{"formula": "bare TiN(100)", "case": "F atom (bonded to Ti of the surface; one of 2 alike) of the adsorbed product of the step WF5* → WF4* + F* (earlier: WF6 dissociates at its bond to F), coverage 0.86 per nm²", "xc": "r²SCAN on r²SCAN+rVV10 geometries", "remark": "the product may have lower forms", "ground-state q_Bader(F) [e]": -0.66, "final-state Bader charge of F, including the core-hole charge [e]": 0.01, "screening electrons gained by the adsorbate with the core hole (Bader count, which overstates charge transfer)": 0.44, "CLS_max − CLS_min for F 1s over like atoms (initial state) [eV]": 0.06}
{"formula": "bare bixbyite In2O3(111)", "case": "F atom (bonded to 2 In of the surface) of reacted XeF2 (split into FXe (on O) and F (on In)), coverage 0.56 per nm²", "xc": "r²SCAN on r²SCAN+rVV10 geometries", "remark": "other products may be lower", "ground-state q_Bader(F) [e]": -0.79, "final-state Bader charge of F, including the core-hole charge [e]": -0.04, "screening electrons gained by the adsorbate with the core hole (Bader count, which overstates charge transfer)": 0.19}
{"formula": "TiO₂(101) (anatase, clean surface)", "case": "F atom (in C4F6; bonded to C; F-C 1.34 Å; one of 3 alike) of reacted hexafluorobutadiene (rearranged), surface coverage 0.86 nm⁻²", "xc": "r²SCAN on r²SCAN+rVV10 geometries", "remark": "other products may be lower", "ground-state q_Bader(F) [e]": -0.66, "final-state Bader charge of F, including the core-hole charge [e]": 0.07, "screening electrons gained by the adsorbate with the core hole (Bader count, which overstates charge transfer)": 0.05, "CLS_max − CLS_min for F 1s over like atoms (initial state) [eV]": 0.23}